Relaxed structures from a DFT study of interstitial O near the interface of HfO2 on Si(001)

They can include metastable forms and reference structures, such as a clean host or a free molecule. Learned potentials proposed many of the starting structures, and made any amorphous part.

A periodic cell (H4Hf39O91Si104), relaxed in r2SCAN:
238
Lattice="10.8885 0 0 0 10.8885 0 -0.3885 -0.5417 31.6355" pbc="T T T"
O 8.974 2.984 0.145
O 0.81 3.703 0.129
Si 10.132 4.176 0.274
O 1.214 9.198 0.289
Si 7.642 8.412 0.382
Si 0.14 10.436 0.449
Si 5.276 10.648 0.394
Si 2.264 3.008 0.492
Si 7.363 3.009 0.498
Si 5.899 4.984 0.705
Si 2.182 7.987 0.801
Si 1.264 1.269 1.743
Si 9.304 9.502 1.747
Si 6.488 1.288 1.827
Si 3.916 4.142 1.838
Si 6.741 6.815 1.895
Si 3.842 9.372 1.859
Si 0.967 6.571 2.294
Si 10.121 4.85 2.386
Si 8.043 0.06 3.133
Si 2.603 -0.01 3.207
Si 5.213 2.71 3.221
Si 0.04 2.769 3.245
Si 5.336 8.161 3.23
Si 10.618 8.243 3.34
Si 2.697 5.459 3.388
Si 8.138 5.618 3.351
Si 9.416 1.441 4.513
Si 6.696 4.098 4.519
Si 6.712 9.571 4.547
Si 3.937 1.345 4.627
Si 1.199 9.583 4.593
Si 1.379 4.029 4.706
Si 4.008 6.864 4.676
Si 9.382 6.923 4.806
Si 5.342 0.003 5.936
Si 10.743 0.073 5.933
Si 8.044 2.749 5.912
Si -0.068 5.451 5.97
Si 5.372 5.457 5.96
Si 2.57 8.207 5.96
Si 2.669 2.692 6.073
Si 7.999 8.277 6.052
Si 1.217 1.374 7.344
Si 6.695 1.378 7.304
Si 9.413 4.102 7.287
Si 1.258 6.82 7.349
Si 6.678 6.842 7.345
Si 3.957 9.55 7.3
Si 4.022 4.103 7.365
Si 9.408 9.61 7.354
Si 8.069 5.474 8.646
Si 2.593 0.007 8.659
Si 8.036 0.042 8.716
Si 5.358 2.727 8.707
Si 10.753 2.752 8.674
Si 2.621 5.455 8.708
Si 5.284 8.175 8.678
Si 10.759 8.193 8.681
Si 3.933 1.364 10.029
Si 6.726 4.125 10.016
Si 9.404 6.809 10.042
Si 1.258 9.537 10.025
Si 6.643 9.533 10.038
Si 9.409 1.406 10.05
Si 1.229 4.088 10.053
Si 3.974 6.816 10.073
Si -0.092 0.03 11.36
Si 5.262 -0.003 11.397
Si 2.581 2.711 11.413
Si 8.068 2.792 11.386
Si 5.347 5.43 11.4
Si -0.122 5.452 11.419
Si 7.981 8.125 11.378
Si 2.595 8.179 11.398
Si 6.614 1.461 12.64
Si 9.389 9.529 12.601
Si 3.973 4.066 12.742
Si 1.23 1.358 12.812
Si 9.411 4.1 12.816
Si 1.275 6.8 12.752
Si 6.66 6.76 12.826
Si 3.917 9.516 12.806
Si 8.014 0.073 13.817
Si 10.713 8.173 13.971
Si 5.298 2.718 14.146
Si 2.676 5.437 14.114
Si 2.571 -0.006 14.204
Si -0.095 2.754 14.186
Si 8.027 5.394 14.222
Si 5.245 8.107 14.154
Si 6.708 9.616 15.152
Si 9.261 1.347 15.309
Si 9.497 6.786 15.422
Si 1.147 9.441 15.437
Si 1.339 4.112 15.531
Si 3.988 1.323 15.573
Si 6.623 4.038 15.617
Si 3.948 6.748 15.654
Si 8.123 8.348 16.429
Si 10.341 -0.275 16.546
Si 5.572 -0.006 16.749
Si 0.364 5.885 16.728
Si 2.005 7.641 16.668
Si 7.7 2.304 16.803
Si 2.929 2.972 16.898
Si 5.159 5.211 17.102
O 9.193 9.495 17.186
O 6.654 1.114 17.334
O 6.98 7.647 17.305
O 4.046 4.029 17.573
O 5.01 9.885 17.943
O 10.59 0.439 18.008
H 8.397 2.847 17.995
H 2.171 8.08 18.07
O 0.005 5.427 18.234
O 2.372 2.327 18.295
O 5.749 5.758 18.53
Hf 5.972 7.986 19.017
Hf 9.229 10.222 19.282
Hf 0.991 1.392 19.444
O 7.715 8.973 19.379
O 1.663 10.283 19.508
O 3.903 7.861 19.55
Hf 3.664 9.972 19.671
O 10.568 2.831 19.76
O 8.56 6.136 19.805
O 8.077 0.884 19.852
O 4.326 1.032 19.905
O 5.967 2.997 19.989
Hf 10.099 4.848 19.953
Hf 3.939 3.139 20.182
O 10.113 8.725 20.264
Hf 6.816 4.938 20.416
O 2.474 4.524 20.465
O 8.491 3.762 20.637
O 5.478 9.693 20.589
Hf 6.239 0.855 20.74
O 6.511 7.119 20.734
O 10.479 0.365 20.753
O 4.804 5.034 21.03
O 2.082 1.939 21.056
Hf 3.325 6.586 21.11
Hf 8.382 7.835 21.136
Hf 9.19 1.991 21.354
Hf 0.852 9.557 21.437
O 0.345 5.261 21.516
O 1.511 7.623 21.551
O 2.945 10.038 21.599
O 7.606 9.889 21.853
O 7.282 1.917 22.146
O 4.061 2.836 22.22
Hf 1.651 3.785 22.258
O 4.4 7.641 22.302
O 9.126 6.325 22.368
O -0.236 2.807 22.525
O 6.885 4.919 22.465
O 5.228 0.424 22.616
Hf 3.181 0.832 22.72
Hf 5.685 9.078 22.721
O 10.167 8.716 22.811
O 3.028 5.403 22.907
Hf 0.147 6.747 22.967
O 1.064 -0.269 23.21
Hf 5.011 4.488 23.203
O 7.411 7.949 23.209
O 9.211 0.747 23.341
O 2.03 2.229 23.655
Hf 8.607 9.739 23.681
Hf 0.194 1.446 24.038
Hf 6.742 1.447 24.045
O 0.845 5.014 24.021
Hf 7.814 6.001 23.97
O 1.617 7.689 24.324
O 6.03 3.235 24.4
O 6.655 10.311 24.408
O 3.262 -0.304 24.468
O 5.699 5.971 24.478
O 4.943 8.548 24.729
O 9.908 6.64 24.793
Hf 2.602 5.945 24.924
O 3.641 4.185 25.041
O 8.52 4.403 25.139
Hf 1.629 9.526 25.25
O 5.073 1.299 25.506
O 0.223 2.825 25.49
O 0.668 0.345 25.745
O 7.975 1.466 25.699
Hf 10.48 4.768 25.704
O 8.858 9.592 25.669
O 7.62 7.016 25.807
Hf 4.75 10.234 25.86
Hf 5.645 7.217 26.078
Hf 4.318 2.93 26.374
O 1.378 5.602 26.51
O 3.634 6.766 26.479
Hf 9.378 7.745 26.536
Hf 7.703 3.274 26.729
O 0.331 8.654 26.732
O 5.838 4.178 26.838
O 3.024 9.401 26.753
O 6.212 9.173 27.018
Hf 7.972 -0.154 27.248
Hf 0.428 1.774 27.299
O 2.449 2.652 27.28
O 9.696 3.322 27.274
O 9.847 5.954 27.432
O 4.402 0.292 27.861
O 9.772 0.456 27.852
O 6.991 1.67 27.901
Hf 2.262 6.63 28.088
O 6.102 6.707 28.101
O 8.855 8.86 28.188
O 1.397 0.171 28.496
O 7.743 4.281 28.601
O 4.642 2.927 28.704
O 3.608 5.285 28.709
Hf -0.108 9.688 28.682
Hf 5.798 4.853 28.828
Hf 3.093 9.874 28.776
Hf 10.026 4.552 28.903
O 0.482 2.931 29.001
O 1.613 8.417 29.01
O 6.904 -0.448 29.146
Hf 2.448 3.591 29.094
O 1.115 5.331 29.147
Hf 5.576 1.125 29.196
O 4.4 8.444 29.232
Hf 6.385 8.459 29.151
O 7.552 7.414 30.495
O 10.273 10.188 30.541
O 4.367 -0.063 30.619
O 2.698 2.473 30.725
H 6.35 2.227 30.756
O 9.469 4.726 30.775
O 5.452 4.881 30.782
H 2.41 6.749 31.272
O 6.062 9.009 31.568

A periodic cell (H4Hf39O91Si104), relaxed in r2SCAN:
238
Lattice="10.8885 0 0 0 10.8885 0 -0.3885 -0.5417 31.6355" pbc="T T T"
Si 10.392 4.911 0.22
O 1.328 9.351 0.284
Si 7.621 8.39 0.376
Si 0.161 10.502 0.387
Si 5.331 10.701 0.436
Si 2.429 8.201 0.646
Si 7.35 3.193 0.742
Si 5.801 5.047 0.732
Si 2.239 3.477 0.793
O 1.115 4.965 0.962
Si 1.126 1.477 1.638
Si 9.344 9.44 1.663
Si 6.513 1.318 1.841
Si 1.414 6.508 1.899
Si 6.67 6.844 1.934
Si 3.891 9.524 1.892
Si 9.14 4.091 1.969
Si 4.034 4.171 2.063
Si 10.658 7.951 3.03
Si 8.031 -0.032 3.093
Si 2.491 0.093 3.113
Si 10.641 2.687 3.152
Si 5.224 2.618 3.317
Si 5.265 8.18 3.253
Si 7.965 5.517 3.363
Si 2.715 5.456 3.473
Si 1.144 9.459 4.394
Si 9.33 1.32 4.537
Si 6.675 9.544 4.536
Si 3.837 1.303 4.632
Si 1.173 4.031 4.562
Si 6.598 4.054 4.617
Si 9.396 6.802 4.646
Si 3.98 6.887 4.739
Si 10.692 -0.081 5.851
Si 5.279 -0.032 5.924
Si 7.994 2.688 5.93
Si 2.501 8.22 5.931
Si 8.003 8.182 5.934
Si 2.507 2.69 5.964
Si 5.283 5.419 6.015
Si 10.75 5.411 5.952
Si 1.151 1.29 7.26
Si 6.62 1.34 7.301
Si 9.366 4.049 7.28
Si 3.879 4.058 7.331
Si 1.195 6.799 7.311
Si 6.668 6.801 7.306
Si 3.906 9.521 7.291
Si 9.35 9.518 7.307
Si 2.546 -0.012 8.631
Si 10.711 2.677 8.631
Si 8.027 5.431 8.634
Si 5.258 8.136 8.639
Si 7.982 -0.019 8.672
Si 5.262 2.696 8.671
Si 2.543 5.434 8.692
Si 10.703 8.146 8.666
Si 3.877 1.332 10.019
Si 9.356 1.352 10.013
Si 1.171 4.037 10.024
Si 6.654 4.091 9.98
Si 3.935 6.781 10.038
Si 9.358 6.765 10.034
Si 1.211 9.508 9.993
Si 6.597 9.494 10.018
Si -0.135 -0.003 11.339
Si 8.014 2.754 11.343
Si 5.221 -0.034 11.378
Si 2.536 2.687 11.4
Si 5.302 5.404 11.381
Si 10.721 5.406 11.402
Si 7.939 8.093 11.363
Si 2.561 8.155 11.365
Si 6.578 1.43 12.622
Si 9.352 9.497 12.586
Si 3.935 4.039 12.727
Si 1.243 6.767 12.721
Si 1.188 1.328 12.794
Si 9.361 4.062 12.792
Si 6.619 6.734 12.81
Si 3.879 9.488 12.789
Si 7.987 0.051 13.804
Si 10.687 8.144 13.952
Si 5.269 2.697 14.129
Si 2.648 5.419 14.097
Si 5.214 8.088 14.144
Si 2.538 -0.028 14.19
Si -0.131 2.73 14.169
Si 7.993 5.372 14.203
Si 6.683 9.598 15.142
Si 9.238 1.322 15.301
Si 9.467 6.764 15.408
Si 1.117 9.416 15.424
Si 1.312 4.094 15.511
Si 3.961 1.305 15.558
Si 6.594 4.022 15.602
Si 3.921 6.728 15.644
Si 8.105 8.339 16.423
Si 10.32 10.595 16.55
Si 5.554 -0.013 16.739
Si 0.337 5.864 16.714
Si 1.978 7.62 16.66
Si 7.682 2.295 16.788
Si 2.91 2.962 16.886
Si 5.146 5.202 17.101
O 9.172 9.481 17.184
O 6.633 1.112 17.321
O 6.959 7.64 17.297
O 4.033 4.014 17.566
O 5.002 9.889 17.939
O 10.58 0.416 18.011
H 8.379 2.841 17.977
H 2.149 8.053 18.064
O -0.01 5.401 18.219
O 2.351 2.322 18.281
O 5.743 5.748 18.524
Hf 5.985 7.988 19.027
Hf 9.22 10.218 19.302
Hf 0.992 1.38 19.449
O 7.731 8.95 19.373
O 3.917 7.889 19.543
O 1.678 10.283 19.512
Hf 3.683 9.992 19.681
O 10.563 2.816 19.761
O 8.576 6.122 19.819
O 8.075 0.888 19.872
O 4.317 1.059 19.909
O 5.97 3.002 20.02
Hf 10.114 4.833 19.958
Hf 3.925 3.167 20.162
O 10.127 8.725 20.27
O 2.474 4.551 20.446
Hf 6.841 4.947 20.435
O 5.51 9.727 20.587
O 8.504 3.754 20.652
O 6.532 7.121 20.742
O 10.485 0.357 20.769
Hf 6.234 0.921 20.756
O 4.813 5.06 21.014
O 2.074 1.951 21.054
Hf 3.324 6.616 21.098
Hf 8.408 7.834 21.164
Hf 9.212 1.988 21.373
O 0.352 5.244 21.528
O 1.515 7.622 21.534
Hf 0.86 9.554 21.452
O 2.955 10.043 21.607
O 7.684 9.833 21.846
O 7.319 1.925 22.182
O 4.013 2.898 22.197
Hf 1.681 3.794 22.275
O 4.433 7.651 22.296
O 9.145 6.311 22.395
O -0.21 2.801 22.544
O 6.902 4.919 22.482
O 5.245 0.455 22.608
Hf 3.207 0.842 22.714
Hf 5.737 9.086 22.705
O 10.199 8.697 22.815
O 3.003 5.47 22.872
Hf 0.163 6.728 22.978
O 1.083 -0.26 23.231
Hf 4.992 4.559 23.155
O 7.439 7.928 23.239
O 9.226 0.751 23.402
O 2.063 2.235 23.681
Hf 8.65 9.719 23.716
Hf 7.86 5.976 24.021
Hf 0.221 1.462 24.073
Hf 6.843 1.461 24.112
O 0.863 5.019 24.058
O 5.853 3.178 24.343
O 1.629 7.732 24.296
O 6.726 10.332 24.35
O 3.325 -0.264 24.474
O 5.769 5.943 24.52
O 5.011 8.572 24.719
O 9.941 6.614 24.829
O 3.652 4.292 24.932
Hf 2.592 6.014 24.921
Hf 1.687 9.561 25.243
O 8.522 4.381 25.255
O 0.263 2.838 25.543
O 5.246 1.239 25.579
O 8.891 9.588 25.703
O 0.756 0.364 25.755
O 8.019 1.508 25.789
Hf 10.51 4.776 25.81
O 7.676 7.031 25.832
Hf 4.808 10.227 25.883
Hf 4.431 2.981 26.123
Hf 5.696 7.228 26.077
O 3.662 6.846 26.443
O 1.43 5.642 26.538
Hf 9.442 7.711 26.588
O 0.393 8.664 26.72
O 3.08 9.485 26.775
Hf 7.836 3.261 26.951
O 5.881 4.022 26.989
O 6.257 9.168 27.028
O 2.756 2.639 27.25
Hf 8.061 -0.172 27.327
Hf 0.544 1.788 27.327
O 9.802 3.358 27.416
O 9.915 5.949 27.519
O 9.881 0.475 27.838
O 4.56 0.306 27.958
O 7.165 1.652 28.072
Hf 2.348 6.662 28.1
O 6.14 6.683 28.076
O 8.951 8.878 28.207
O 1.489 0.207 28.537
O 3.751 5.304 28.598
Hf -0.019 9.691 28.66
O 7.808 4.313 28.789
Hf 3.17 9.93 28.795
O 0.782 3 28.87
Hf 5.867 4.865 28.949
O 1.68 8.457 29.006
Hf 2.684 3.629 29.093
Hf 6.373 8.431 29.14
O 4.793 2.927 29.219
Hf 10.215 4.533 29.15
O 1.292 5.362 29.211
O 4.402 8.419 29.236
O 6.991 10.369 29.21
Hf 5.701 1.124 29.312
O 7.432 7.332 30.498
O 10.265 10.196 30.489
O 4.394 -0.034 30.663
O 10.026 3.193 30.775
H 7.281 2.322 30.927
O 5.316 5.067 30.859
O 9.891 5.681 30.942
O 2.448 2.961 30.956
H 2.701 7.103 31.075
O 6.072 9.026 31.62

A periodic cell (H4Hf39O91Si104), relaxed in r2SCAN:
238
Lattice="10.8885 0 0 0 10.8885 0 -0.3885 -0.5417 31.6355" pbc="T T T"
O 9.467 1.252 0.247
O 1.181 4.2 0.227
Si 7.643 8.454 0.376
O 1.16 9.616 0.425
Si 5.337 10.721 0.406
Si 10.71 10.825 0.373
Si 8.301 2.299 0.547
Si 2.342 3.082 0.523
Si 10.851 5.231 0.621
Si 2.2 8.423 0.686
Si 5.441 5.395 0.782
Si 1.182 1.374 1.698
Si 9.287 9.523 1.721
Si 6.56 1.322 1.791
Si 9.279 4.032 1.847
Si 3.867 4.128 1.941
Si 1.097 6.803 1.935
Si 6.65 6.958 1.917
Si 3.878 9.548 1.851
Si 2.523 0.073 3.146
Si 7.944 -0.034 3.15
Si 5.273 2.715 3.199
Si 10.714 2.693 3.159
Si 7.972 5.445 3.2
Si 10.587 8.18 3.183
Si 2.522 5.515 3.283
Si 5.213 8.223 3.267
Si 9.324 1.343 4.511
Si 1.128 9.563 4.489
Si 3.873 1.376 4.558
Si 1.156 4.072 4.554
Si 6.601 4.098 4.562
Si 3.875 6.849 4.628
Si 9.315 6.816 4.584
Si 6.618 9.556 4.585
Si 5.248 0.026 5.922
Si 10.671 0 5.896
Si 2.524 2.736 5.924
Si 7.982 2.717 5.892
Si 10.698 5.447 5.913
Si 5.239 5.45 5.941
Si 2.475 8.218 5.911
Si 7.953 8.172 5.935
Si 1.15 1.362 7.258
Si 6.614 1.374 7.287
Si 3.879 4.086 7.305
Si 9.337 4.081 7.259
Si 1.156 6.819 7.29
Si 6.605 6.816 7.289
Si 3.871 9.547 7.264
Si 9.329 9.527 7.288
Si 2.518 0.012 8.615
Si 10.696 2.728 8.623
Si 7.986 5.451 8.612
Si 5.225 8.172 8.625
Si 7.967 -0.002 8.654
Si 5.252 2.724 8.658
Si 2.521 5.454 8.663
Si 10.681 8.168 8.658
Si 3.863 1.351 10.001
Si 9.346 1.373 9.993
Si 1.157 4.071 10.019
Si 6.637 4.109 9.978
Si 3.906 6.807 10.019
Si 9.33 6.783 10.015
Si 1.188 9.532 9.984
Si 6.579 9.517 10.005
Si 10.735 0.019 11.332
Si 8.002 2.769 11.334
Si 5.206 -0.012 11.368
Si 2.52 2.705 11.386
Si 5.279 5.428 11.368
Si 10.7 5.433 11.393
Si 7.92 8.114 11.352
Si 2.54 8.176 11.356
Si 6.568 1.445 12.615
Si 9.336 9.515 12.579
Si 3.919 4.056 12.718
Si 1.225 6.788 12.716
Si 1.175 1.347 12.787
Si 9.35 4.077 12.784
Si 6.603 6.751 12.8
Si 3.866 9.505 12.779
Si 7.973 0.065 13.804
Si 10.672 8.162 13.949
Si 5.257 2.712 14.121
Si 2.631 5.433 14.093
Si 5.201 8.104 14.138
Si 2.527 -0.012 14.181
Si -0.142 2.747 14.166
Si 7.981 5.387 14.196
Si 6.674 9.606 15.144
Si 9.229 1.336 15.301
Si 9.461 6.774 15.407
Si 1.109 9.43 15.417
Si 1.304 4.104 15.515
Si 3.955 1.313 15.553
Si 6.585 4.033 15.597
Si 3.912 6.738 15.64
Si 8.104 8.35 16.422
Si 10.32 -0.278 16.547
Si 5.546 -0.009 16.742
Si 0.332 5.875 16.721
Si 1.972 7.635 16.657
Si 7.669 2.303 16.787
Si 2.909 2.967 16.886
Si 5.139 5.209 17.099
O 9.172 9.493 17.187
O 6.623 1.118 17.326
O 6.969 7.653 17.314
O 4.027 4.023 17.562
O 5 9.889 17.949
O 10.594 0.422 18.013
H 8.364 2.852 17.978
H 2.152 8.075 18.059
O -0.008 5.414 18.232
O 2.359 2.313 18.28
O 5.74 5.749 18.527
Hf 5.983 7.983 19.035
Hf 9.242 10.213 19.299
O 7.734 8.959 19.396
Hf 1.008 1.382 19.455
O 1.682 10.279 19.524
O 3.916 7.866 19.567
Hf 3.685 9.977 19.687
O 10.587 2.823 19.78
O 8.585 6.126 19.831
O 8.099 0.879 19.874
O 4.343 1.039 19.928
O 5.991 2.993 20.013
Hf 10.127 4.84 19.973
Hf 3.96 3.145 20.202
O 10.13 8.722 20.29
Hf 6.843 4.931 20.434
O 2.502 4.536 20.484
O 5.502 9.698 20.602
O 8.519 3.756 20.659
O 6.531 7.106 20.742
O 10.501 0.358 20.774
Hf 6.261 0.866 20.763
O 2.105 1.951 21.061
O 4.835 5.035 21.05
Hf 3.354 6.591 21.131
Hf 8.401 7.824 21.157
Hf 9.225 1.987 21.381
O 0.372 5.253 21.543
Hf 0.874 9.557 21.462
O 1.539 7.623 21.565
O 2.963 10.044 21.616
O 7.635 9.878 21.873
O 7.318 1.919 22.177
O 4.082 2.848 22.237
Hf 1.686 3.787 22.284
O 4.434 7.649 22.32
O 9.164 6.326 22.395
O 6.921 4.911 22.487
O 5.263 0.436 22.629
O -0.202 2.806 22.553
Hf 3.219 0.837 22.73
Hf 5.717 9.085 22.748
O 10.209 8.715 22.841
O 3.066 5.409 22.933
Hf 0.189 6.743 22.992
O 1.098 -0.268 23.247
Hf 5.041 4.502 23.223
O 7.442 7.94 23.233
O 9.252 0.747 23.372
O 2.066 2.231 23.673
Hf 8.644 9.739 23.695
Hf 7.864 5.984 24
Hf 0.233 1.456 24.081
Hf 6.79 1.466 24.086
O 0.9 5.02 24.059
O 1.681 7.697 24.33
O 6.023 3.237 24.438
O 6.69 10.33 24.427
O 3.34 -0.301 24.461
O 5.754 5.966 24.505
O 9.961 6.627 24.818
O 4.997 8.54 24.755
Hf 2.65 5.969 24.959
O 3.695 4.21 25.084
O 8.583 4.399 25.197
Hf 1.689 9.55 25.244
O 0.284 2.841 25.532
O 5.133 1.303 25.561
O 8.027 1.5 25.731
O 8.886 9.594 25.678
O 0.767 0.378 25.781
Hf 10.556 4.786 25.764
O 7.68 7.004 25.831
Hf 4.812 10.235 25.881
Hf 5.71 7.213 26.107
Hf 4.425 2.967 26.395
O 3.713 6.764 26.524
Hf 9.435 7.744 26.548
O 1.455 5.639 26.559
O 0.376 8.666 26.674
Hf 7.833 3.268 26.817
O 3.083 9.462 26.766
O 5.966 4.184 26.928
O 6.246 9.148 27.042
Hf 8.046 -0.162 27.288
Hf 0.513 1.806 27.349
O 2.557 2.694 27.334
O 9.8 3.363 27.343
O 9.92 5.969 27.497
O 9.844 0.491 27.821
O 4.533 0.302 27.92
O 7.107 1.677 27.971
O 6.164 6.675 28.138
Hf 2.408 6.653 28.159
O 8.907 8.876 28.166
O 1.476 0.211 28.518
Hf -0.029 9.69 28.621
O 7.865 4.284 28.746
O 4.764 2.935 28.775
Hf 3.154 9.926 28.799
Hf 5.92 4.83 28.911
O 3.744 5.302 28.856
Hf 10.13 4.61 29.009
O 1.683 8.443 28.966
O 0.563 2.955 29.078
O 6.964 -0.468 29.168
Hf 2.538 3.599 29.158
O 1.24 5.342 29.167
O 4.397 8.404 29.211
Hf 6.381 8.457 29.16
Hf 5.683 1.142 29.265
O 10.256 10.054 30.393
O 7.472 7.345 30.512
O 4.415 -0.042 30.61
O 2.773 2.427 30.758
H 7.258 2.194 30.85
O 9.775 5.163 30.877
O 5.571 4.573 30.952
H 2.411 7.232 31.114
O 6.072 9.044 31.543

A periodic cell (H4Hf39O91Si104, charge +1, net moment 1 μB), relaxed in r2SCAN:
238
Lattice="10.8885 0 0 0 10.8885 0 -0.3885 -0.5417 31.6355" pbc="T T T"
O 1.307 9.345 0.182
O 1.156 4.156 0.254
Si 7.642 8.442 0.369
Si 0.148 10.489 0.382
Si 5.337 10.729 0.4
Si 2.364 3.082 0.506
Si 10.846 5.212 0.608
Si 7.58 2.888 0.701
Si 2.377 8.217 0.687
Si 5.548 5.268 0.769
H 6.591 4.085 1.156
Si 1.214 1.326 1.659
Si 9.316 9.506 1.696
Si 6.477 1.271 1.921
Si 9.3 4.023 1.872
Si 6.681 6.911 1.915
Si 3.907 9.519 1.859
Si 3.871 4.112 1.951
Si 1.105 6.753 1.955
Si 10.707 2.615 3.131
Si 2.528 0.03 3.155
Si 7.996 -0.039 3.154
Si 8.007 5.46 3.24
Si 10.605 8.164 3.189
Si 5.189 2.692 3.283
Si 2.523 5.464 3.297
Si 5.247 8.182 3.256
Si 9.339 1.32 4.537
Si 1.151 4.018 4.54
Si 1.137 9.535 4.505
Si 3.844 1.331 4.613
Si 6.604 4.082 4.564
Si 3.886 6.822 4.619
Si 9.345 6.798 4.614
Si 6.644 9.525 4.569
Si 5.264 -0.014 5.925
Si 10.683 -0.027 5.917
Si 7.983 2.703 5.898
Si 5.246 5.432 5.946
Si 10.717 5.41 5.92
Si 2.494 8.186 5.916
Si 7.968 8.153 5.946
Si 2.499 2.701 5.951
Si 1.144 1.335 7.285
Si 6.622 1.348 7.284
Si 3.881 4.063 7.299
Si 9.343 4.061 7.263
Si 1.176 6.784 7.289
Si 6.612 6.796 7.291
Si 3.888 9.514 7.268
Si 9.336 9.505 7.299
Si 2.531 -0.015 8.622
Si 10.693 2.709 8.642
Si 7.992 5.432 8.619
Si 5.236 8.147 8.638
Si 7.973 -0.019 8.664
Si 5.257 2.702 8.656
Si 2.534 5.429 8.674
Si 10.694 8.138 8.659
Si 3.872 1.332 9.999
Si 9.348 1.355 10.001
Si 1.165 4.051 10.022
Si 6.639 4.088 9.974
Si 3.916 6.783 10.022
Si 9.339 6.763 10.014
Si 1.196 9.506 9.981
Si 6.587 9.498 10.008
Si 10.743 -0.001 11.336
Si 8.005 2.754 11.343
Si 5.214 -0.029 11.377
Si 2.53 2.685 11.395
Si 5.288 5.408 11.376
Si 10.707 5.416 11.403
Si 7.931 8.098 11.361
Si 2.548 8.155 11.361
Si 6.574 1.428 12.616
Si 9.349 9.494 12.582
Si 3.929 4.037 12.716
Si 1.235 6.768 12.715
Si 1.183 1.327 12.785
Si 9.354 4.063 12.783
Si 6.614 6.734 12.799
Si 3.872 9.488 12.774
Si 7.986 0.05 13.823
Si 10.686 8.149 13.963
Si 5.274 2.701 14.132
Si 2.641 5.418 14.101
Si 5.206 8.088 14.143
Si 2.535 -0.031 14.187
Si -0.139 2.729 14.166
Si 7.986 5.373 14.208
Si 6.667 9.597 15.14
Si 9.236 1.331 15.311
Si 9.463 6.764 15.404
Si 1.12 9.418 15.427
Si 3.963 1.304 15.533
Si 1.298 4.091 15.499
Si 6.593 4.026 15.606
Si 3.918 6.729 15.639
Si 8.103 8.347 16.449
Si 10.331 -0.283 16.562
Si 0.339 5.867 16.733
Si 1.986 7.627 16.67
Si 5.547 -0.015 16.759
Si 7.679 2.301 16.806
Si 2.905 2.955 16.881
Si 5.138 5.205 17.109
O 9.177 9.486 17.178
O 6.629 1.111 17.313
O 6.959 7.644 17.31
O 4.017 4.02 17.518
O 4.993 9.883 17.939
O 10.605 0.41 18.019
H 8.372 2.844 17.997
H 2.178 8.057 18.071
O 2.34 2.274 18.237
O 0.003 5.397 18.231
O 5.728 5.746 18.53
Hf 5.985 7.975 19.065
Hf 9.258 10.211 19.315
O 7.748 8.953 19.386
Hf 1.028 1.384 19.48
O 1.692 10.273 19.532
O 3.923 7.86 19.574
Hf 3.692 9.977 19.711
O 10.603 2.824 19.779
O 8.597 6.121 19.827
O 8.115 0.881 19.864
O 4.382 1.029 19.926
O 6.021 3.001 20.005
Hf 10.136 4.838 19.992
Hf 4.008 3.134 20.281
O 10.144 8.717 20.296
O 2.533 4.52 20.499
Hf 6.863 4.919 20.462
O 5.521 9.671 20.593
O 8.542 3.756 20.686
O 6.546 7.093 20.747
O 10.515 0.356 20.774
Hf 6.289 0.818 20.778
O 2.142 1.951 21.07
O 4.859 5.023 21.086
Hf 3.372 6.583 21.155
Hf 8.414 7.828 21.163
Hf 9.237 1.978 21.395
O 0.393 5.269 21.54
Hf 0.89 9.557 21.479
O 1.563 7.626 21.58
O 2.982 10.044 21.628
O 7.646 9.896 21.862
O 7.323 1.905 22.174
O 4.144 2.815 22.284
Hf 1.685 3.797 22.296
O 4.449 7.651 22.332
O 9.18 6.338 22.394
O 6.947 4.919 22.502
O 5.271 0.394 22.64
O -0.191 2.815 22.551
Hf 3.224 0.824 22.774
O 10.228 8.728 22.842
Hf 5.724 9.086 22.782
O 3.087 5.395 22.947
Hf 0.203 6.758 23.005
O 1.122 -0.247 23.243
O 7.463 7.96 23.228
O 9.286 0.744 23.337
Hf 5.077 4.494 23.268
O 2.072 2.246 23.677
Hf 8.659 9.753 23.702
Hf 7.88 6.009 24.006
Hf 0.242 1.463 24.087
Hf 6.796 1.473 24.088
O 0.904 5.026 24.052
O 1.682 7.705 24.349
O 6.735 10.339 24.448
O 3.324 -0.289 24.502
O 6.133 3.277 24.464
O 5.761 6.001 24.498
O 9.974 6.656 24.825
O 5.004 8.588 24.762
Hf 2.668 5.961 24.962
O 3.729 4.207 25.116
O 8.604 4.429 25.174
Hf 1.689 9.548 25.283
O 5.118 1.334 25.51
O 0.289 2.851 25.532
O 8.088 1.516 25.681
O 8.937 9.603 25.682
O 0.748 0.378 25.788
Hf 10.56 4.793 25.758
O 7.685 7.029 25.836
Hf 4.804 10.279 25.925
Hf 5.706 7.242 26.102
Hf 4.407 2.946 26.46
O 1.448 5.645 26.545
O 3.696 6.817 26.497
Hf 9.441 7.758 26.565
Hf 7.801 3.299 26.756
O 0.397 8.675 26.754
O 3.079 9.462 26.79
O 5.944 4.214 26.9
O 6.273 9.174 27.031
Hf 8.049 -0.136 27.256
O 2.508 2.702 27.334
O 9.775 3.365 27.327
Hf 0.491 1.82 27.354
O 9.922 5.975 27.487
O 7.06 1.685 27.847
O 4.52 0.34 27.908
O 9.842 0.485 27.853
Hf 2.349 6.689 28.123
O 6.147 6.717 28.122
O 8.932 8.883 28.2
O 1.456 0.227 28.546
O 4.73 2.968 28.727
O 7.851 4.327 28.695
O 3.688 5.323 28.728
Hf -0.026 9.708 28.679
Hf 3.188 9.991 28.808
Hf 5.891 4.866 28.877
Hf 10.078 4.611 28.988
O 1.688 8.48 29.027
O 6.992 -0.434 29.139
O 0.534 2.981 29.079
Hf 2.515 3.642 29.134
Hf 6.407 8.497 29.132
O 1.202 5.377 29.169
O 4.438 8.486 29.246
Hf 5.783 1.235 29.315
O 7.497 7.383 30.502
O 10.211 10.243 30.505
O 4.429 -0.004 30.636
O 2.775 2.463 30.741
O 6.872 2.167 30.785
O 5.353 4.848 30.838
O 9.749 5.145 30.886
H 2.648 6.988 31.177
O 6.107 9.077 31.595
